{"formula": "LiSbTe2", "sg": "R-3m", "xc": "HSE06", "computed electronic band gap [eV]": 1.13}
{"formula": "LiTlIn", "sg": "P4mm", "xc": "r²SCAN", "computed electronic band gap [eV]": 0.00}
{"formula": "kyawthuite (BiSbO4)", "case": "start: r²SCAN", "xc": "GW (G0W0 from r2SCAN)", "computed electronic band gap [eV]": 4.44}
{"formula": "tetragonal Sr2MgTeO6", "xc": "HSE06", "computed electronic band gap [eV]": 4.58}
{"formula": "beta-SnS", "sg": "Cmcm", "xc": "HSE06", "computed electronic band gap [eV]": 0.68, "measured": "SnS (Pnma): band gap = 1.09 eV (300 K, indirect)"}
{"formula": "hexagonal Mg6AuGa2", "sg": "P-62c", "xc": "r²SCAN", "computed electronic band gap [eV]": 0.00}
{"formula": "cubic perovskite RbCaH3", "xc": "HSE06", "computed electronic band gap [eV]": 4.45}
{"formula": "hexagonal CsScS2", "sg": "P6_3/mmc", "xc": "G0W0 with spin-orbit coupling", "computed electronic band gap [eV]": 3.28}
{"formula": "trigonal CdNb2O6", "sg": "P-3", "xc": "HSE06", "computed electronic band gap [eV]": 4.91}
{"formula": "K2Ge3O7", "sg": "P42/mnm", "xc": "HSE06", "computed electronic band gap [eV]": 4.48}
{"formula": "monoclinic KSO2Cl", "sg": "P2_1", "xc": "r²SCAN", "computed electronic band gap [eV]": 3.46}
{"formula": "K2MoO2S2", "sg": "C2/c", "xc": "HSE06", "computed electronic band gap [eV]": 2.79}
{"formula": "trigonal BaGaGe", "sg": "P3m1", "xc": "PBEsol", "computed electronic band gap [eV]": 0.00}
{"formula": "CaMnAsH", "sg": "P4/nmm", "xc": "HSE06", "computed electronic band gap [eV]": 1.15}
{"formula": "monoclinic ordered K0.25Na1.75BeI4", "sg": "Pm", "xc": "HSE06", "computed electronic band gap [eV]": 4.37}
{"formula": "orthorhombic ZrW2B4", "sg": "Immm", "xc": "PBEsol", "computed electronic band gap [eV]": 0.00}